First-principles data

Al3As2BP2 (Fmm2) | PET-OMat-S (machine-learned potential) | volume: 19.5 Å³/atom
CMo2Si2Sr (P4/mmm), +2.4% shear strain between [100] and [001] | PET-OMAD-S (machine-learned potential) | lowest optical phonon at the zone centre (negative if imaginary): 141.4 cm⁻¹
AlCuO6Sn2 (R3) | BEEF-vdW (remark: doubtful: the average over energy may be far from the value at the Fermi level itself, and can even change the other way) | density of states within about 0.2 eV of the Fermi level: 0.765 states/eV per atom
nickel diarsenide (NiAs2) (Pnnm), on the lattice of NiP2 | r²SCAN | electron-phonon coupling constant λ: 0.185 | electrons' mean free path at 300 K: 17.39 nm
L12 GeNi3 (Pm-3m), -4.5% biaxial strain in the (111) plane, other dimensions held | rSCAN | mean Fermi velocity: 1.705 10⁵ m/s
H2HfSSe (C2/m) | RPA@r2SCAN | energy of mixing from HfH2Se2 and HfH2S2 in the C2/m structure: 3.936 meV/atom
Ca4Cd4Ge3Si (I4mm) | r²SCAN (remark: doubtful) | density of states within about 0.4 eV of the Fermi level: 0.180 states/eV per atom
CoMoN2 (P63/mmc) | HSE | volume: 9.5 Å³/atom